- RuMnP₄ in P2/m, #10: GGA-PBEsol formation energy -0.62 eV/atom
- Sn₂AuSb in R3m, #160: r2SCAN+SOC (remark: doubtful: it includes the strain energy of another functional's geometry) formation energy 0.03 eV/atom
- In₃NaP₂Te₂ in P-4m2, #115: HSE06 hybrid DFT formation energy -0.50 eV/atom
- GaAlSc₆Si₄ in C2/m, #12: r2SCAN+D3(BJ)-ATM formation energy -0.77 eV/atom
- GaCuMo₄ in I422, #97: PET-OMat-S (machine-learned potential) formation energy 0.18 eV/atom
- GaCa₃N₃ in P4/mmm, #123: rSCAN (remark: doubtful: it includes the strain energy of another functional's geometry) formation energy -0.87 eV/atom
- ScRbC₂S₅O in P1, #1: GGA-PBEsol formation energy -0.74 eV/atom
- Al₂NiPd₃La₂ in P3m1, #156: PET-OMat-S (machine-learned potential) formation energy -0.79 eV/atom
- ZnBeGe₂As₄ in I-4, #82: DFT-LDA (remark: doubtful: it includes the strain energy of another functional's geometry) formation energy -0.14 eV/atom
- L11 PtPd: vdW-DF-cx formation energy -0.04 eV/atom
- BGa₄P₄Sb in R3m, #160: HSE06 hybrid DFT (remark: doubtful: it includes the strain energy of another functional's geometry) formation energy -0.17 eV/atom
- AlSc₂C in P6₃/mmc, #194: GGA-PBEsol formation energy -0.47 eV/atom
- PbSi5C4Ge2 in P3m1: HSE06 hybrid DFT formation energy 0.48 eV/atom
- Pd₅YSb in P4/mmm, #123: SevenNet-0 (machine-learned potential) formation energy -0.65 eV/atom
- Bi₂Ga₄AsSb in P3m1, #156: DFT-LDA (remark: doubtful: it includes the strain energy of another functional's geometry) formation energy -0.03 eV/atom
- NbV₄C₄ in I4/m, #87: r2SCAN meta-GGA formation energy -0.64 eV/atom
- LaCu2Al in P63/mmc: PET-OMat-S (machine-learned potential) formation energy -0.34 eV/atom
- GaRbGeBr₆ in P312, #149: PET-OMat-S (machine-learned potential) formation energy -1.06 eV/atom
- Zn₄SnTe₂Se₃ in Cm, #8: r2SCAN meta-GGA formation energy -0.57 eV/atom
- Sn6SiO8 in F-43m: DFT-LDA (remark: doubtful: it includes the strain energy of another functional's geometry) formation energy -1.88 eV/atom
- Pd₄La₂MgLi₃ in C222, #21: r2SCAN+SOC formation energy -0.59 eV/atom
- Ga₄Mo₂TiHf₅ in Cm, #8: r2SCAN meta-GGA formation energy -0.44 eV/atom
- YNi3Au2 in P6/mmm: SevenNet-l3i5 (machine-learned potential) formation energy -0.31 eV/atom
- defect chalcopyrite Al₂CdTe₄: N12 formation energy -0.36 eV/atom